First-principles data

HSE06 predicts that Mg2YSbO6 (R3) has a calculated E_g of 5.36 eV.
MACE-MPA-0 (machine-learned potential) predicts that HfZrPt12In2 (I4/mmm) has an elastic stiffness constant C44 of 89.36 GPa, a Poisson's ratio (Voigt–Reuss–Hill average) of 0.335, a longitudinal acoustic velocity (polycrystalline average) of 4.218 km s⁻¹, a v_t (polycrystal) of 2.103 km s⁻¹ and a Debye temperature derived from elastic moduli of 275.6 K.
PBEsol predicts that HfTiMo₂O₁₀ (P1̄) (+1.6% strain applied along the [001] axis) has a m_e* of 1.02 mₑ.
LDA predicts that HfPt₂NiGe₂ (P4̄m2) (remark: doubtful: it includes the strain energy of another functional's geometry) has a ΔE_f of -0.47 eV/atom.
LDA predicts that URhSn₅ (P4/mmm) has a ΔE_f of -0.17 eV/atom.
r²SCAN+rVV10 gives AlBNP (C2/m) an atomic volume of 12.7 Å^3/atom.
PBEsol predicts that ordered Mg₀.₂₅Cd₀.₇₅ (Pmmn) (in the unit cell of MgAg₃) has a reflectance R at λ = 589 nm of 75.11 %, a k at 589 nm of 6.057, an optical constant n at 193 nm of 0.203 and a k at 193 nm of 1.778.
WC+SOC predicts that NbRu₅Al₄ (P4/mmm) (under 6 GPa) has an electronic density of states near the Fermi level (within about 0.2 eV) of 0.611 states/eV per atom.
r2SCAN gives NaLaNiCuAs₂ (P6̄m2) (-0.8% biaxial strain parallel to (0001)) an electronic density of states near the Fermi level (within about 0.4 eV) of 0.475 states/eV per atom, an E_strained − E_unstrained of 1.662 meV/atom and an average of the two in-plane principal stresses (tension taken as positive) of -1.660 GPa.
PBEsol gives CuInSn (P4mm) an electronic density of states near the Fermi level (within about 0.2 eV) of 0.412 states/eV per atom.
r2SCAN gives Ta₆Sn₂As (P6̄2m) an atomic volume of 18.3 Å^3/atom.
r²SCAN+D3(BJ) gives MoNbS₄ (Pmmn) (in the unit cell of MoReS₄) an average nearest-neighbor distance of 2.402 Å and an average of the 6 shortest interatomic distances from the Nb site of 2.429 Å.
PBEsol predicts that Pd₆Cd (R3̄) has a frequency of the lowest Γ-point optical mode (negative values denote imaginary frequencies) of 37.77 cm-1.
HSE06+D3 predicts that BrF₅ (bromine pentafluoride) (Cmc2₁) has a calculated E_g of 5.58 eV.
r2SCAN gives Ru6Pt6CuNi3 (Fmm2) an atomic volume of 13.6 Å^3/atom.
PBEsol gives FePt2Ag (P4/mmm) a frequency of the lowest Γ-point optical mode (negative values denote imaginary frequencies) of 79.25 cm-1.
HSE06 predicts that ZrCo₅ (F4̄3m) has a ΔE_f of -0.20 eV/atom.
LDA gives TiCu2Al (P63/mmc) a calculated E_g of 0.00 eV.
rev-vdW-DF2 gives Bi₂Sb₄SeTe₈ (P3m1) an atomic volume of 32.6 Å^3/atom.
MACE-MPA-0 (machine-learned potential) predicts that Pd₂NiSn₄ (C2/m) has a ΔE_f of -0.34 eV/atom.
LDA predicts that C₂H₆Mg (P2₁/c) has a calculated E_g^dir of 2.494 eV.
r2SCAN gives CrSO₄ (C2/c) a maximum site-projected spin moment of 3.742 μB and a median optical excitation energy of 11.33 eV.
PET-OMat-S (machine-learned potential) gives Ti₂CoRuGe₂ (Pmc2₁) a Voigt–Reuss–Hill shear modulus of 59.80 GPa, an E_VRH of 159.8 GPa, a Poisson's ratio (Voigt–Reuss–Hill average) of 0.336, a longitudinal acoustic velocity (polycrystalline average) of 5.655 km s⁻¹, a v_t (polycrystal) of 2.810 km s⁻¹ and a Debye temperature derived from elastic moduli of 383.7 K.
SevenNet-0 (machine-learned potential) predicts that Cu₂Ge (Fm3̄m) has a longitudinal acoustic velocity (polycrystalline average) of 4.016 km s⁻¹, a v_t (polycrystal) of 1.228 km s⁻¹ and a Debye temperature derived from elastic moduli of 168.4 K.